1. NaAuO2 (space group Cmcm), +3% uniaxial strain along [010]: GGA-PBEsol a-axis length 3.547 Å, length of lattice vector b 11.56 Å, lattice parameter c 5.855 Å, ρ_calc 6.970 g/cm³, nearest-neighbor distance averaged over all atoms 2.113 Å, shortest Au–neighbor distance in the first coordination shell 2.005 Å
2. Pb7S5Se2 (space group R-3m), at 6 GPa: r²SCAN a-axis length 4.142 Å, lattice parameter c 70.97 Å, ρ_calc 8.355 g/cm³, nearest-neighbor distance averaged over all atoms 2.922 Å, shortest S–neighbor distance in the first coordination shell 2.904 Å, maximum first-shell bond length around sulfur 2.909 Å